First-principles data

baddeleyite-type HfO$_2$, substitutional Rh impurity at the Hf site (Rh$_\text{Hf}$), total spin moment of 0 μB in the -3 charge state and 1 μB in the -4 charge state, with a metastable structure in the -3 charge state by HISS (remark: one charge is never the lowest (negative U)) -> mass-weighted displacement ΔQ between charge states -3 and -4 3.69 amu^½ Å, largest atomic displacement between the -3 and -4 charge states 0.48 angstrom
diamond cubic Si (Fd-3m), vacancy of Si next to interstitial H, net spin 1 μB at charge 0 and 2 μB at charge -1 by HISS (remark: the spin is unsure) -> mass-weighted displacement ΔQ between charge states 0 and -1 3.76 amu^½ Å, largest atomic displacement between the 0 and -1 charge states 0.31 angstrom
4H-SiC (P6$_3$mc), vacancy–Ti complex (V$_\text{C}$–Ti$_\text{Si}$), hk pair with h on the C sublattice and k on the Si sublattice, net magnetic moment 0 μB when the charge is +2 and 1 μB when it is +1 by HSE06 hybrid DFT -> mass-weighted displacement ΔQ between charge states +2 and +1 1.35 amu^½ Å, largest atomic displacement between the +2 and +1 charge states 0.14 angstrom
α-quartz SiO$_2$ (P3$_2$21), vacancy–As complex (V$_\text{O}$–As$_\text{Si}$), total spin moment of 0 μB in the +1 charge state and 1 μB in the 0 charge state, with a metastable structure in the +1 charge state by DD-r²SCAN -> mass-weighted displacement ΔQ between charge states +1 and 0 7.20 amu^½ Å, largest atomic displacement between the +1 and 0 charge states 0.60 angstrom
sapphire (Al$_2$O$_3$), interstitial Ru (Ru$_\text{i}$), net spin moment: 1 μB for charge +1, 2 μB for charge 0 by HSE06 hybrid DFT (remark: the spin is unsure) -> mass-weighted displacement ΔQ between charge states +1 and 0 1.60 amu^½ Å, largest atomic displacement between the +1 and 0 charge states 0.14 angstrom